formula	case	theory	remark	result
transfer of one hydrogen atom from CH<sub>3</sub>CH<sub>2</sub>OH* to the surface, leaving CH<sub>3</sub>CHOH*, on Mo(110) initially covered with 2.3 Cp rings/nm²	lateral cell area: 1.75 nm²	rev-vdW-DF2	not checked against measurements	reaction energy E<sub>rxn</sub>, non-interacting separate adsorbates -0.43 eV
otherwise clean Si(001)-2×1, with one C atom in the nearest like top site that isn't bonded to the site	reaction SiH2Cl* → SiH2* + Cl* (decomposition of an adsorbed fragment; the group's Cl moves to a surface Si atom that is three or more bonds from its site, and its Si atom bonds to a surface Si atom that is two bonds from its site) at the two atoms of one dimer (Si-SiH2Cl and Si-Cl), 2.36 nm² cell	rev-vdW-DF2//r2SCAN+rVV10	not checked against measurements; a state with two lone dangling bonds may have a lower, spin-polarized form; the reference surface relaxed to a lower form	reaction energy -0.23 eV
CHCHCCHCHCHCCH + O → CHCHCCHCHCHCC + OH reaction with all species adsorbed on Rh(100)	-	r2SCAN+rVV10//rev-vdW-DF2	not checked against measurements	reaction energy E<sub>rxn</sub>, non-interacting separate adsorbates 0.14 eV
otherwise clean GaAs(110)	reaction CH3* + H* → CH4(g) (recombinative desorption) at two bonded surface atoms (Ga-CH3 and Bi-H), 1.35 nm² cell	HSE06-D3(BJ)//r2SCAN+rVV10	not checked against measurements	ΔE<sub>rxn</sub> (separated products) -0.74 eV; ΔE<sub>r</sub> to the adsorbed product state, prior to desorption -0.96 eV; E<sub>des</sub> of the gaseous product 0.22 eV
bond-breaking step C<sub>2</sub>H<sub>5</sub>* → CH<sub>3</sub>* + CH<sub>2</sub>* on η2-CuAl(001) (b < c < a) terminated in Al/Cu	-	rev-vdW-DF2	not checked against measurements	reaction energy E<sub>rxn</sub>, non-interacting separate adsorbates 0.05 eV
surface reaction AlH(CH<sub>3</sub>)<sub>2</sub>I* → AlH(CH<sub>3</sub>)I* + CH<sub>3</sub>* on θ-phase CuAl<sub>2</sub>(101) (Al/Cu termination)	-	rev-vdW-DF2	this method puts whole depositions too far uphill; a bond is so stretched that an adsorbate may be little more than its pieces	reaction energy E<sub>rxn</sub>, non-interacting separate adsorbates 0.01 eV
amorphous SiO<sub>2</sub> with one OH group per six Si atoms (Si<sub>36</sub>O<sub>75</sub>H<sub>6</sub> model)	reaction Si-OH + HBr → Si-Br + H2O of one molecule with one Si-OH bond, local environment of one typical 1.61 Å bond: 4 O around the attacked Si, 1 H and 1 Si on the leaving O, whose remaining bond makes 125° with that bond	PBE0-D3(BJ) on r2SCAN+rVV10 geometries	the same calculation in r2SCAN+rVV10 missed its lab check on reaction energies; the glass is a bond-switching model	reaction energy (relative to the gas-phase molecule and pristine glass, by-product in the gas phase, negative if exothermic) 0.36 eV
surface step BH<sub>2</sub>OC(CH<sub>3</sub>)(CHC(CH<sub>3</sub>)(O))* → BHOC(CH<sub>3</sub>)(CHC(CH<sub>3</sub>)(O))* + H* on the Ir(211) surface	-	r2SCAN+rVV10//rev-vdW-DF2	not checked against measurements; a bond is so stretched that an adsorbate may be little more than its pieces; a lower, chelated state may have been missed	reaction energy E<sub>rxn</sub>, non-interacting separate adsorbates -0.64 eV
N<sub>2</sub>O* dissociation into N<sub>2</sub>* + O* on the Ru(0001) surface at an acac coverage of 2.5 nm⁻²	1.59 nm² cell, acac: acetylacetonate	r2SCAN+rVV10//rev-vdW-DF2	not checked against measurements	reaction energy E<sub>rxn</sub>, non-interacting separate adsorbates -2.57 eV
c-[CH(O)CHCHCHCH]* → CHCHCHCHCHO* on Pt(111)	-	RPBE//rev-vdW-DF2	not checked against measurements	reaction energy E<sub>rxn</sub>, non-interacting separate adsorbates -0.35 eV
SiO<sub>2</sub>(101) (α-cristobalite, 4.9 single silanols/nm²)	reaction O-InMe2* + H2O2 → O-InMe(OMe)* + H2O (oxidant's insertion; following O-H* + InMe3 → O-InMe2* + CH4; the grafted In is bonded to one O and one OH of the surface), lateral cell size 1.63 nm²	HSE06-D3(BJ)//r2SCAN+rVV10 with a CCSD(T) cluster correction	not checked against measurements; other bonds change too	energy of the separated products relative to the separated reactants -2.85 eV; reaction energy ΔE<sub>r</sub> before product desorption, referenced to the separated reactants -3.37 eV; desorption energy E<sub>des</sub> of the gaseous product 0.52 eV
dissociation of adsorbed Al(N(CH<sub>3</sub>)<sub>2</sub>)(C<sub>2</sub>H<sub>5</sub>) into adsorbed Al(C<sub>2</sub>H<sub>5</sub>) and adsorbed N(CH<sub>3</sub>)<sub>2</sub> on Al-terminated D023-ZrAl<sub>3</sub>(110)	-	RPBE//rev-vdW-DF2	this method puts whole depositions too far uphill	reaction energy E<sub>rxn</sub>, non-interacting separate adsorbates -0.25 eV
dissociation of adsorbed SiHCl<sub>3</sub> into adsorbed SiHCl<sub>2</sub> and adsorbed Cl on the Si-terminated (011) surface of MnP-type RhSi (b < a < c setting) precovered with 20.2 Rh per nm²	lateral cell area: 1.58 nm²	rev-vdW-DF2	not checked against measurements; an adsorbed state may be short-lived; it may split as it lands	reaction energy E<sub>rxn</sub>, non-interacting separate adsorbates -2.73 eV
SiH<sub>2</sub>N(C(CH<sub>3</sub>)(NCH<sub>3</sub>))(CH<sub>3</sub>)* + H* formation from SiH<sub>3</sub>N(C(CH<sub>3</sub>)(NCH<sub>3</sub>))(CH<sub>3</sub>)* on (110)-oriented, Co/Si-terminated CoSi<sub>2</sub>	-	optB88-vdW//rev-vdW-DF2	not checked against measurements	reaction energy E<sub>rxn</sub>, non-interacting separate adsorbates -1.30 eV
glassy SnO<sub>2</sub>	reaction Sn-O + CH3OH → Sn-OCH3 + H-O of one molecule with one Sn-O bond, 3 typical bonds, averaged	r2SCAN+rVV10	this method missed its lab check on reaction energies; a learned potential made the glass; the search is unsure in glasses with a metal; many such bonds gave no path; at some sites the attacked bond doesn't fully break; at some sites it includes a lasting rearrangement of the glass	reaction energy ΔE referenced to the isolated molecule and the bare glass, negative if favorable 2.85 eV
hydroxylated α-Al2O3(0001), with 15.3 bridging OH per nm²	reaction O-H* + O-Al(OMe)2* → (O)2Al(OMe)* + MeOH (later ligand exchange; following O-H* + Al(OMe)3 → O-Al(OMe)2* + MeOH; the grafted Al is bonded to one O and two OH of the surface), 1.37 nm² cell	r2SCAN+rVV10	not checked against measurements	reaction energy to the separated products 0.64 eV; surface reaction energy before desorption of the gaseous product -0.11 eV; desorption energy E<sub>des</sub> of the gaseous product 0.75 eV
Ge(110) with a monolayer of H (one on each outermost Ge atom)	etch step H(g) → H (on the site's own Ge), with the surface's Ge-Ge parted (the first reaction of H• near the Ge-Ge chain bond of (*Ge)(*GeH)2GeH), 1.36 nm² slab model	r2SCAN+rVV10	not checked against measurements	product energy relative to the separated reactants -1.01 eV
amorphous SiOCN (hydrogen content 11 at.%, cell composition Si<sub>40</sub>O<sub>40</sub>N<sub>18</sub>C<sub>10</sub>H<sub>14</sub>)	reaction Si-C + CH3OH → Si-OCH3 + H-C of one molecule with one Si-C bond, minimum encountered when sampling such bonds	r2SCAN on r2SCAN+rVV10 geometries	the same calculation in r2SCAN+rVV10 missed its lab check on reaction energies; the glass is a bond-switching model	reaction energy ΔE referenced to the isolated molecule and the bare glass, negative if favorable -2.86 eV
H loss from SiH<sub>3</sub>CH<sub>3</sub>* to give SiH<sub>2</sub>CH<sub>3</sub>* and H* on the Si-terminated (10-12) facet of NbSi<sub>2</sub> already carrying 5.2 I adatoms per nm²	lateral cell area: 1.53 nm²	RPBE//rev-vdW-DF2	not checked against measurements; the surface itself rearranges; an adsorbed state may be short-lived; the layer rearranges into a higher form than its reference, and a lower one may exist	reaction energy E<sub>rxn</sub>, non-interacting separate adsorbates -0.27 eV
Si<sub>0.5</sub>Ge<sub>0.5</sub>(100)-2×1 with one H saturating the dangling bond of each dimer atom	etch step (*Ge)(*Si)SiH2 → the surface without it + SiH2(g) (SiH2 leaving; once the site has reacted with 1 H2), at the Si that starts bonded to H at 1.49, H at 1.49, Si at 2.35 and Ge at 2.39 Å, whose 2.39 Å bond breaks, whose 2.35 Å bond breaks, 1.22 nm² cell	HSE06-D3(BJ)//r2SCAN+rVV10	r2SCAN+rVV10 missed its lab check on desorption; one random arrangement of the alloy	ΔE<sub>rxn</sub> (to separated products) 4.92 eV
bare AlN(0001)-2×2 surface with Al adatoms	reaction AlCl3(g) → AlCl2* + Cl* (dissociative adsorption; AlCl2 goes to the Al adatom and Cl to the Al rest atom) at an adatom and the nearest rest atom (bare Al and bare Al), lateral cell area of 1.00 nm²	HSE06-D3(BJ)//r2SCAN+rVV10	not checked against measurements; one fragment hasn't reached its own site; other bonds change too	reaction energy from separated reactants to product -3.76 eV
amorphous As2Se3	reaction As-As + HCl → As-Cl + H-As of one molecule with one As-As bond, lowest found in a search over such bonds	r2SCAN+rVV10	this method missed its lab check on reaction energies; a learned potential made the glass	reaction energy ΔE referenced to the isolated molecule and the bare glass, negative if favorable -0.10 eV
clean Si(001)-2x1, rebonded SB-stepped	reaction SbH3(g) → SbH2* + H* (dissociative adsorption) at the two atoms of the upper terrace's last dimer (bare Si and bare Si), lateral cell area of 4.73 nm²	rev-vdW-DF2//r2SCAN+rVV10	not checked against measurements; the steps were kept buckled, though a level form with spins is lower in some methods	reaction energy from separated reactants to product -2.30 eV
Si-rich hydrogenated amorphous silicon nitride (a-SiN:H, 13 at.% H, Si<sub>52</sub>N<sub>56</sub>H<sub>16</sub> supercell)	reaction Si-Si + H2 → Si-H + H-Si of one molecule with one Si-Si bond, minimum encountered when sampling such bonds	PBE0-D3(BJ) on r2SCAN+rVV10 geometries	the same calculation in r2SCAN+rVV10 missed its lab check on reaction energies; the glass is a bond-switching model	reaction energy ΔE referenced to the isolated molecule and the bare glass, negative if favorable -0.60 eV